Calculated properties

tetragonal Y4GeS3 in I4/mmm, no. 139 / r²SCAN+rVV10 / shear modulus: 61 GPa / Young's modulus: 149 GPa
Hf4NiN2 in Cmcm / DFT (r2SCAN) / shear modulus: 125 GPa / Young's modulus: 311 GPa
monoclinic Sr3CaTi4O12 in Pm, no. 6, (010) facet / DFT (r2SCAN) / surface energy: 1.18 J/m2
monoclinic AgAlP2S6 in C2, no. 5 / r²SCAN+D4 / net magnetic moment: 0.00 μB/atom
FePt4 in I4/m / DFT (r2SCAN) / largest atomic moment: 3.46 μB / magnetisation: 0.75 T / size of the spin polarisation at Fermi level: 58 % / lead of parallel spins over the best other order: 73 meV per magnetic atom
orthorhombic KTaB2O6 in Pmn21, no. 31 / DFT (r2SCAN) / depth of the self-trapped hole's level: 2.82 eV / hole self-trapping energy: 1.107 eV
tetragonal Y3Si6N11 in P4bm, no. 100, Cl in an interstitial position / the study of a defect in HSE06 (with r²SCAN's lattice and size correction) / defect's donor level by HSE06, below the conduction-band bottom: 3.43 eV / defect's acceptor level by HSE06, above the valence-band top: 0.91 eV / defect's deepest level by HSE06, from the nearer band edge: 0.91 eV
CuPtPS2 in Cmc21, neutral Cu vacancy, Cu-rich / DFT (r2SCAN) / formation energy: 0.53 eV
ferroelectric LiNbO3 in R3c / derived from HSE06, and from the study of self-trapping (r²SCAN, with the carrier's self-interaction removed), with any spin-orbit correction / theoretical band gap, with any spin-orbit shift, less the depth of the self-trapped hole's level: 2.89 eV
cubic CdRh2O4 in Fd-3m, no. 227, (100) facet / DFT-PBEsol / surface energy: 1.55 J/m2
Y5Ga2Sb in I4/mcm / DFT (r2SCAN) / bulk modulus: 61 GPa
orthorhombic SrCuScSe3 in Cmcm, no. 63 / hybrid DFT (HSE06) / theoretical band gap: 1.55 eV
monoclinic Sr2InRuO6 in P21/c, no. 14, (001) facet / DFT (r2SCAN) / surface energy: 1.26 J/m2
orthorhombic ZrPdAs in Pmmn, no. 59, (010) facet / DFT (r2SCAN) / work function: 4.31 eV
ZnAlSbTe in R3m, (01-18) surface / DFT (r2SCAN) / surface energy: 0.49 J/m2
tetragonal Ca5Ni2Sb in I4/mcm, no. 140 / DFT-PBEsol / bulk modulus: 39 GPa
tetragonal BaAuTl3 in I4mm, no. 107 / DFT (r2SCAN) / bulk modulus: 39 GPa
tetragonal KCu2Se2 in I4/mmm, no. 139 / r²SCAN+rVV10 / net magnetic moment: 0.00 μB/atom
tetragonal TaRh in P4/mmm, no. 123, (100) facet / DFT-PBEsol / surface energy: 2.94 J/m2
tetragonal NaSrHg in I4/mmm, no. 139, (001) facet / the study of adsorption in the RPA (on RPBE's orbitals and structures) / energy of CO on one atom less that at its best other site, in the RPA: 0.11 eV
monoclinic FeCo6 in C2/m, no. 12 / revTPSS / volume: 10.7 Å³/atom
Mg2Ni4C in I41/amd, (116) surface, no spin / DFT (r2SCAN) / work function: 4.35 eV
tetragonal MgCd2ZnTe4 in I-4, no. 82 / HSEsol / formation energy: -0.66 eV/atom
triclinic Y17CoZr6O36 in P1, no. 1 / hybrid DFT (HSE06) / theoretical band gap: 1.33 eV
xenotime-type scandium orthoarsenate / a search for surface states (r²SCAN) / theoretical semilocal surface band gap: 4.29 eV
monoclinic Lu7Y8InO16(O2)8 in Cm, no. 8 / hybrid DFT (HSE06) / theoretical band gap with spin-orbit coupling: 5.29 eV
monoclinic Ga2AlTe3 in C2/m, no. 12 / r²SCAN+rVV10 / density: 4.92 g/cm³ / energy above competing phases: 0 meV/atom / cohesive energy: 3.32 eV/atom
hexagonal CaCd4O5 in P-6m2, no. 187 / DD-RSH-CAM with spin-orbit coupling / theoretical band gap: 2.11 eV
orthorhombic BWO in Aea2, no. 41 / DFT (r2SCAN) / net magnetic moment: 0.00 μB/atom
hexagonal Sc6RhTe2 in P-62m, no. 189 / DFT (r2SCAN) (remark: the magnetic order is undecided) / largest atomic moment: 0.10 μB / magnetisation: 0.06 T / size of the spin polarisation at Fermi level: 14 % / lead of parallel spins over the best other order: 2 meV per magnetic atom
monoclinic Co4Al13 in C2/m, no. 12, (100) facet, NM calculation / DFT (r2SCAN) / surface energy: 1.45 J/m2
trigonal PbCu2SiS4 in P3221, no. 154, (10-12) facet / DFT (r2SCAN) / surface energy: 0.44 J/m2